Calculated properties

cubic GaAl3N4(210) slab (space group P-43m, no. 215), terminated by half a layer of Al, with half a layer of N, Al (out of GaAl) and 2 N beneath, from the bulk band edges | r²SCAN | CBM depth below vacuum 1.04 eV
monoclinic manganese metavanadate(001) slab, O-terminated, with V beneath, from the bulk band edges | r²SCAN+U | CBM depth below vacuum 4.48 eV
monoclinic CsCrP2O7(110) slab (space group P2_1/c, no. 14), O-terminated, with CsO and Cs beneath, from the bulk band edges | HSE | CBM depth below vacuum 2.10 eV
Na(CH4ON2)Cl·H2O (space group C2), (001) surface, ending in H over O, from the bulk band edges | HSE | CBM depth below vacuum 0.32 eV
α-silver(II) fluoride(100) slab (space group Pbca, no. 61), terminated by half a layer of F, with half a layer of Ag, F, half a layer of F and Ag beneath, from the bulk band edges | HSE | CBM depth below vacuum 5.95 eV
triclinic BaMg2(BO3)2(001) slab (space group P-1, no. 2), terminated by half a layer of Ba, with O beneath, from the bulk band edges | HSE | CBM depth below vacuum -0.54 eV
Ba3Al2P4 (space group Pnma), (001) surface, ending in P over 2 Al, from the bulk band edges | HSE | CBM depth below vacuum 3.24 eV
monoclinic platinum pyrophosphate (PtP2O7) (space group P2_1/c, no. 14), (001) surface, terminated by half a layer of O, with O, P, PO2, half a layer of O and O beneath, from the bulk band edges | HSE | CBM depth below vacuum 8.04 eV
tetragonal barium squarate (BaC4O4) (space group I4/mcm, no. 140), (310) surface, terminated by O (out of CO2), with half a layer of Ba, CO (out of CO2) and C beneath, from the bulk band edges | r²SCAN | CBM depth below vacuum 2.11 eV
SrS3 (space group Aea2), (010) surface, ending in S over SrS, from the bulk band edges | r²SCAN+rVV10 | CBM depth below vacuum 3.66 eV
rhombohedral HgIn4P4S(01-120) slab (space group R3m, no. 160), Hg-terminated, with In4P4S beneath, from the bulk band edges | HSE | CBM depth below vacuum 4.36 eV
trigonal BaMg2Sb2(0001) slab (space group P-3m1, no. 164), Mg-terminated, with Sb beneath, from the bulk band edges | HSE | CBM depth below vacuum 2.85 eV